Calculated properties

MACE-MPA-0 (machine-learned potential) gives Y$_{2}$Se$_{2}$Te in #164 a lowest optical phonon at the zone centre (negative if imaginary) of 66.62 cm⁻¹. PBEsol predicts that MoAl$_{2}$ in #65 has a lowest optical phonon at the zone centre (negative if imaginary) of 139.2 cm⁻¹.